Calculated properties

We ran GGA-PBEsol on ordered Cd0.5Zn0.5S [#156] and found that its elastic constant C13 is 47.98 GPa, its elastic constant C33 is 128.2 GPa, its elastic constant C44 is 19.54 GPa, its Poisson's ratio (Hill average) is 0.349, its longitudinal speed of sound in a polycrystal is 4.637 km/s and its transverse speed of sound in a polycrystal is 2.235 km/s.